Calculated properties

- an antiparallel bilayer of CdCl2 on HfSe2 midway between AbC AcB and AbC BaC stacking, sites lettered from the bottom, anions in capitals, strained to a common lattice: RPA@PBEsol on r2SCAN+rVV10 geometries (remark: not checked against measurements; sensitive to the layer spacing, which this method didn't relax) ΔE vs. AbC AcB stacking 13.89 meV per unit cell
- HfSSe (Se-Hf-S from the top) on ZrS2 in the AbC CbA stacking, sites lettered from the bottom, anions in capitals, strained to a common lattice: optB86b-vdW (remark: not checked against measurements; sensitive to the choice of valence shells) ΔE vs. AbC AcB stacking 61.34 meV per unit cell, interlayer gap Δz between the interfacial atomic planes 3.469 Å
- bilayer of BiTeBr (Te-Bi-Br from the bottom) in AbC BaC stacking, sites lettered from the bottom, anions in capitals: rev-vdW-DF2 (remark: not checked against measurements; sensitive to the choice of valence shells) ΔE vs. AbC AcB stacking -4.25 meV per unit cell, interlayer gap Δz between the interfacial atomic planes 3.056 Å
- a bilayer of ZrSSe (S-Zr-Se from the bottom) on SnSe2 in AbC CbA stacking, sites lettered from the bottom, anions in capitals, strained to a common lattice: rev-vdW-DF2 (remark: not checked against measurements; sensitive to the choice of valence shells) ΔE vs. AbC AcB stacking 61.54 meV per unit cell, interlayer gap Δz between the interfacial atomic planes 3.577 Å
- an antiparallel bilayer of CdI2-type ZnI2 in AbC CbA stacking, sites lettered from the bottom, anions in capitals: DFT-LDA (remark: not checked against measurements) ΔE vs. AbC AcB stacking 62.52 meV per unit cell, interlayer gap Δz between the interfacial atomic planes 4.120 Å
- a bilayer of HfSSe (Se-Hf-S from the bottom) on HfS2 in AbC CbA stacking, sites lettered from the bottom, anions in capitals, strained to a common lattice: rev-vdW-DF2 (remark: not checked against measurements; sensitive to the choice of valence shells) ΔE vs. AbC AcB stacking 64.00 meV per unit cell, interlayer gap Δz between the interfacial atomic planes 3.565 Å
- MgCl2 layer stacked antiparallel on PtSe2 in the AbC CbA configuration, sites lettered from the bottom, anions in capitals, strained to a common lattice: HSE06-D3(BJ) on r2SCAN+rVV10 geometries (remark: not checked against measurements; sensitive to the layer spacing, which this method didn't relax) ΔE vs. AbC AcB stacking 84.80 meV per unit cell
- bilayer of SnSSe (S-Sn-Se from the bottom) in AbC CbA stacking, sites lettered from the bottom, anions in capitals: r2SCAN+rVV10 (remark: not checked against measurements) ΔE vs. AbC AcB stacking 77.25 meV per unit cell, interlayer gap Δz between the interfacial atomic planes 3.844 Å, potential step (top vacuum minus bottom vacuum) 617.6 mV
- heterobilayer of SnSSe atop PtSe2 obtained from AbC CbA stacking by shifting the upper layer 5/6 of the cell's long diagonal, S-Sn-Se from the bottom, sites lettered from the bottom, anions in capitals, strained to a common lattice, AbC AcB is at 1/3: r2SCAN+rVV10 (remark: not checked against measurements) ΔE vs. AbC AcB stacking 45.09 meV per unit cell, interlayer gap Δz between the interfacial atomic planes 3.473 Å, potential step (top vacuum minus bottom vacuum) 324.5 mV
- MgBr2 layer stacked antiparallel on HfSe2 in the AbC CbA configuration, sites lettered from the bottom, anions in capitals, strained to a common lattice: rev-vdW-DF2 (remark: not checked against measurements; sensitive to the choice of valence shells) ΔE vs. AbC AcB stacking 61.12 meV per unit cell, interlayer gap Δz between the interfacial atomic planes 3.754 Å
- a bilayer of PtSSe (S-Pt-Se from the bottom) on PtS2 in AbC CbA stacking, sites lettered from the bottom, anions in capitals, strained to a common lattice: DFT-LDA (remark: not checked against measurements) ΔE vs. AbC AcB stacking 126.40 meV per unit cell, interlayer gap Δz between the interfacial atomic planes 3.620 Å, potential step (top vacuum minus bottom vacuum) 666.7 mV